Computed values

At the HSE06 level, cubic TiPbO3 [Pm-3m, #221] (at 4 GPa) shows a calculated band gap Eg of 2.64 eV.
At the PBEsol level, TaMo [Pm-3m] (+3.6% shear strain between [001] and [110]) shows a calculated band gap Eg of 0.00 eV.
At the PBE level, monoclinic TaAlCl8 [P2, #3] (remark: doubtful) shows a mh* (harmonic average over directions) of 4.742 mₑ.
At the r²SCAN level, AuCu3-type In3Y [Pm-3m, #221] shows a speed of sound (longitudinal, polycrystalline) of 3.663 km s⁻¹, a S-wave velocity of the polycrystalline material of 1.964 km s⁻¹ and a θD from elastic constants of 224.4 K.